Computed values

PBEsol predicts that CaHfAs2 (R-3m) (under -0.5% of biaxial strain in the (0001) plane ({111} on the underlying cubic axes)) has an average DOS within approximately ±0.4 eV of the Fermi level of 0.178 states/eV per atom.

optB88-vdW predicts that the (11-20) surface of LaYO3 (P3m1) (3.8 Å film) (remark: doubtful: it includes the strain energy of another functional's geometry) has a γ$_{surf}$ of 1.2 J m-2.

LDA gives the neutral Te$_\text{Ga}$ defect in trigonal Ge$_{2}$SbGaTe$_{5}$ (P3m1, trigonal) (36-atom cell) an average DOS within approximately ±0.4 eV of the Fermi level of 0.302 states/eV per atom.

PBE gives monoclinic ordered Hf$_{0.25}$Zr$_{0.25}$Ti$_{0.5}$O$_{2}$ (Pm, monoclinic) an average volume per atom of 19 Å³/atom.

PBEsol gives rhombohedral ZnSnTe$_{3}$(11$\bar{2}$0) surface (R3m, rhombohedral) (4.2 Å film) an average nearest-neighbour interatomic distance of 2.742 angstrom, a vertical distance between the film's topmost and bottommost nuclei of 2.493 angstrom and a shortest interatomic contact of 2.675 angstrom.

LDA gives tetragonal TiAg (P4/nmm, tetragonal) an average DOS within approximately ±0.2 eV of the Fermi level of 0.480 states/eV per atom.

PBE predicts that AlInPSb (Cm) has a bulk modulus K of 54 GPa.

LDA gives a two-dimensional crystal of monoclinic ordered MoS$_{1.5}$Se$_{0.5}$ (C2/m, monoclinic) (2 layers) an EA of 4.0 eV.

LDA gives trigonal ordered Sn$_{0.75}$Ge$_{0.25}$SSe (P$\bar{3}$m1, trigonal) a calculated energy gap between occupied and unoccupied states of 0.085 eV.

PET-OMat-S (machine-learned potential) predicts that the (10-10) surface of ScInN2 (R-3m) (5.6 Å film) has a γ$_{surf}$ of 2.2 J m-2.

PBEsol predicts that cubic Al(110) surface (Fm$\bar{3}$m, cubic) (8.5 Å film) has a γ$_{surf}$ of 1.2 J m-2. As measured, Al (Fm-3m) has a mean surface energy of 0.98 J/m² (crystal-vapor).

r2SCAN gives the Ta$_\text{Nb}$ defect in orthorhombic NbPt$_{2}$Si$_{3}$ (Pmc2$_{1}$, orthorhombic) (1 in 4) an a-axis length of 3.554 angstrom, a b of 9.358 angstrom, a lattice parameter c of 5.518 angstrom, an avg. dopant–NN distance (10 neighbors) of 2.727 angstrom and a volumetric strain based on volume per atom of -0.107 %.

r2SCAN predicts that the Bi$_\text{Ge}$ defect (next to 2 C) in orthorhombic Ge$_{3}$Si$_{2}$C (Imm2, orthorhombic) (6.67% Bi) has an average DOS within approximately ±0.4 eV of the Fermi level of 0.106 states/eV per atom.

PBEsol predicts that the neutral V$_\text{Al}$ defect in cubic CoNi$_{3}$Al$_{4}$ (Im$\bar{3}$m, cubic) (32-atom cell) has an avg. 1NN radial relaxation around the defect (+ outward, − inward) of -0.010 angstrom and a largest displacement magnitude among host-lattice atoms of 0.036 angstrom.

r2SCAN gives MgSb2O6 (P42/mnm) an a-axis length of 4.664 angstrom and a lattice parameter c of 9.261 angstrom. When it is measured, a = 4.68, c = 9.21 Å (bystromite, natural mineral).

SevenNet-l3i5+D3(BJ) (machine-learned potential) gives a two-dimensional crystal of triclinic NbS$_{2}$Br$_{2}$ (P$\bar{1}$, triclinic) (1 layer) an energy of cleavage of 0.3 J m-2.